Calculated properties

compound	space group	functional	remark	result
Al₅Co₆Y₇	Pmn2₁, #31	r2SCAN	-	maximum local moment m_max 1.45 μB; net magnetization 0.00 T; absolute value of the spin polarization at EF 0.00 %
NiZnGeO₄	Imma, #74	r²SCAN+U	-	maximum local moment m_max 1.68 μB; net magnetization 0.00 T; energy of the lowest non-ferromagnetic order relative to the ferromagnetic state -6 meV per magnetic atom
tantalum(IV) telluride (TaTe₂)	P6̄2c, #190	r²SCAN+rVV10	the magnetic order is undecided	maximum local moment m_max 0.44 μB; net magnetization 0.00 T; absolute value of the spin polarization at EF 0.00 %; energy of the lowest non-ferromagnetic order relative to the ferromagnetic state -1 meV per magnetic atom
AgTi₂C	R3̄m, #166	r2SCAN	the magnetic order is undecided	maximum local moment m_max 0.12 μB; net magnetization 0.12 T; absolute value of the spin polarization at EF 25 %; energy of the lowest non-ferromagnetic order relative to the ferromagnetic state 2.8 meV per magnetic atom
RhZn₃Se₄	P4̄3m, #215	r2SCAN	-	maximum local moment m_max 1.57 μB; net magnetization 0.00 T; energy of the lowest non-ferromagnetic order relative to the ferromagnetic state -122.2 meV per magnetic atom
GdBaO₂F	Imma, #74	r2SCAN	the magnetic order is undecided	maximum local moment m_max 6.84 μB; net magnetization 0.00 T; energy of the lowest non-ferromagnetic order relative to the ferromagnetic state -1 meV per magnetic atom
Co₂ZnF₆	P4₂/mnm, #136	HSE06	-	maximum local moment m_max 2.66 μB; net magnetization 0.00 T; energy of the lowest non-ferromagnetic order relative to the ferromagnetic state -7 meV per magnetic atom
Cu₇V₆Mg	C2/m, #12	r2SCAN	-	maximum local moment m_max 1.51 μB; net magnetization 0.00 T; absolute value of the spin polarization at EF 0.00 %; energy of the lowest non-ferromagnetic order relative to the ferromagnetic state -60 meV per magnetic atom